the gas-phase ligand exchange Ti(CH3)2Cp2 + AlCl3 → Ti(CH3)Cp2Cl + Al(CH3)Cl2 by r²SCAN-D4//ωB97X-D3(BJ) (remark: not checked against measurements; the saddle lies below the separated products) -> enthalpy barrier at 298 K with respect to the free reactants on the singlet potential energy surface -62.8 kJ mol⁻¹
SiHF₂CH₃ + HF → SiHF₃ + CH₄ (gas-phase protonolysis) by ωB97M-V//ωB97X-D3(BJ) (remark: this method missed its lab check on activation energies) -> enthalpy barrier at 298 K with respect to the free reactants on the singlet potential energy surface 127.3 kJ mol⁻¹
MoI₄ + HCl → MoClI₃ + HI (gas-phase protonolysis) by PBE0-D3(BJ)//ωB97X-D3(BJ) (remark: the same calculation in ωB97M-V missed its lab check on activation energies; part of the path wasn't followed, so the barrier may be higher) -> H(TS) − H(separated reactants) at 298 K on the triplet (S = 1) surface 34.4 kJ mol⁻¹
ligand redistribution TiBr₄(g) + GeH₄(g) → TiHBr₃(g) + GeH₃Br(g) by ωB97M-V//ωB97X-D3(BJ) (remark: not checked against measurements) -> enthalpy barrier at 298 K with respect to the free reactants on the singlet potential energy surface 136.0 kJ mol⁻¹
gas-phase abstraction Mo((CH3)3CN)2Cl2 + CH3 → Mo(CH3C(CH2)(CH3)N)((CH3)3CN)Cl2 + CH4 by ωB97M-V//ωB97X-D3(BJ) (remark: this method missed its lab check on activation energies) -> enthalpy barrier at 298 K with respect to the free reactants on the doublet potential energy surface 50.4 kJ mol⁻¹
gas-phase ligand exchange Ti(N(CH3)2)3Cp + SiH2Cl2 → Ti(N(CH3)2)2CpCl + SiH2ClN(CH3)2 by ωB97M-V//ωB97X-D3(BJ) (remark: not checked against measurements) -> enthalpy barrier at 298 K with respect to the free reactants on the singlet potential energy surface 19.4 kJ mol⁻¹
WH₃F₃ + H₂ → WH₄F₂ + HF (gas-phase protonolysis) by r²SCAN-D4//ωB97X-D3(BJ) (remark: the same calculation in ωB97M-V missed its lab check on activation energies; the saddle lies below the separated products) -> enthalpy barrier at 298 K with respect to the free reactants on the singlet potential energy surface 109.6 kJ mol⁻¹
gas-phase ligand exchange MoHCp(CO)3 + Al(CH3)3 → Mo(CH3)Cp(CO)3 + AlH(CH3)2 by PBE0-D3(BJ)//ωB97X-D3(BJ) (remark: not checked against measurements) -> enthalpy barrier at 298 K with respect to the free reactants on the singlet potential energy surface 169.1 kJ mol⁻¹
the gas-phase protolysis SiH(N(CH3)2)3 + HCOOH → SiH(N(CH3)2)2(OCHO) + HN(CH3)2 by PW6B95-D3(BJ)//ωB97X-D3(BJ) (remark: the same calculation in ωB97M-V missed its lab check on activation energies) -> enthalpy barrier at 298 K with respect to the free reactants on the singlet potential energy surface -25.7 kJ mol⁻¹
the gas-phase protolysis NbBr5 + CH3CH(CH3)OH → Nb(CH3CH(CH3)O)Br4 + HBr by ωB97M-V//ωB97X-D3(BJ) (remark: this method missed its lab check on activation energies) -> enthalpy barrier at 298 K with respect to the free reactants on the singlet potential energy surface -12.0 kJ mol⁻¹
the gas-phase oxidative addition Cu(hfac) + SiH2Cl2 → Cu(SiH2Cl)(hfac)Cl, hfac: hexafluoroacetylacetonate by PBE0-D3(BJ)//ωB97X-D3(BJ) (remark: the same calculation in ωB97M-V missed its lab check on activation energies) -> H(TS) − H(separated reactants) at 298 K on the triplet (S = 1) surface 157.6 kJ mol⁻¹
the gas-phase silylation Ta(CH3O)5 + Si2H6 → Ta(CH3O)4(SiH3) + SiH3OCH3 by PW6B95-D3(BJ)//ωB97X-D3(BJ) (remark: not checked against measurements) -> enthalpy barrier at 298 K with respect to the free reactants on the singlet potential energy surface 65.5 kJ mol⁻¹
Ti(NH₂)₂Cl₂ + NH₃ → Ti(NH₂)₃Cl + HCl (gas-phase protonolysis) by r²SCAN-D4//ωB97X-D3(BJ) (remark: the same calculation in ωB97M-V missed its lab check on activation energies; the saddle lies below the separated products) -> enthalpy barrier at 298 K with respect to the free reactants on the singlet potential energy surface 47.9 kJ mol⁻¹
gas-phase abstraction Ru(MeCp)2 + H → Ru(cyclo[C(CH2)CHCHCHCH])(MeCp) + H2 by PBE0-D3(BJ)//ωB97X-D3(BJ) (remark: the same calculation in ωB97M-V missed its lab check on activation energies) -> enthalpy barrier at 298 K with respect to the free reactants on the doublet potential energy surface 19.0 kJ mol⁻¹